First-principles data

BaTi6O13 [P-1], (001) surface, ending in 2 O over Ti, from the bulk band edges / DFT (r2SCAN) / electron affinity (EA): 4.34 eV
BaMg5As4 [P-3m1], Ba vacancy, in the growth that favours it most / r²SCAN with HSE06 band edges / defect formation energy of the +2 charge state for EF at the valence band edge: 2.65 eV / defect formation energy of the 0 charge state for EF at the valence band edge: 2.05 eV / defect formation energy of the -1 charge state for EF at the valence band edge: 2.06 eV / defect formation energy of the -2 charge state for EF at the valence band edge: 2.10 eV
GaN, F-O pair (F_i–O_N) / hybrid DFT (HSE06) (remark: O_N–F_i(+2) can rearrange into a lower defect; F_i can rearrange into a lower defect) / pair binding energy (positive means attraction) for Fermi energy at the valence band edge: -0.25 eV
CuSnIrS4 [Imma], (103) surface, ending in 2 S over Cu, SnIr2 and 2 S, from the bulk band edges / hybrid DFT (HSE06) / ionization potential: 5.64 eV
Sr3ScCrO6 [#167], neutral O-site vacancy, oxygen chemical potential at its upper limit / r²SCAN+U / energy of formation: 6.38 eV
FePS [P21/c] / DFT (r2SCAN) / energy above the convex hull: 37 meV atom⁻¹ / cohesive energy: 4.13 eV atom⁻¹ / density ρ: 5.06 g/cm³; vs measured: density = 4.84 g/cm³ (arsenopyrite type, 298 K, X-ray density)
BaZn2(AsO4)2 [#14], substitutional K impurity at the Ba site / r²SCAN with HSE06 band edges / transition level ε(0/−1) measured from the VBM: 1.49 eV / transition level ε(0/−1) measured down from the CBM: 3.71 eV
MgAg2Ga (110) surface [#225], outermost layer MgAg2Ga, subsurface MgAg2Ga / DFT (r2SCAN) / E_surf: 0.81 J/m²
BaIn2P2 [P63/mmc], (0001) surface, ending in half a plane of Ba over P / r²SCAN+rVV10 (remark: The ionisation energy lies outside the usual range, so it may be wrong) / outward displacement of the outermost Ba atoms relative to the slab centre: -0.43 angstrom
SnP2N4 [Cmm2], (110) surface, ending in half a plane of Sn2N4 over 2 N, from the bulk band edges / DFT (r2SCAN) / ionization potential: 6.51 eV
Ba2Ge2Te5 [#33], substitutional N impurity at the Te site, on the 4a site, fractional coordinates 0.06, 0.68, 0.95 / r²SCAN+rVV10 with HSE06 band edges / unpaired-electron count n_unp at a net charge of 0: 1 / unpaired-electron count n_unp at a net charge of -1: 0.00
Mg4Ag3 (101) surface [#139], outermost layer Ag, subsurface Ag and Mg / DFT (r2SCAN) / work function φ: 3.89 eV